| crystal | symmetry | theory | result |
|---|---|---|---|
| TaNbO5 | P-1, #2 | r2SCAN | volume 12.0 Å³/atom |
| LuPd2Ag2 | Cmmm, #65 | r2SCAN | shear modulus 52 GPa; Young's modulus 138 GPa |
| Mg2Zn5Al2(Br2Cl)2(OH)14F4 | P-1, #2 | HSE06 | computed least direct gap 3.42 eV; computed band gap with spin-orbit coupling 3.15 eV |
| Bi3CdGe3As5O24 | P3 | HSE06 | computed band gap 3.55 eV |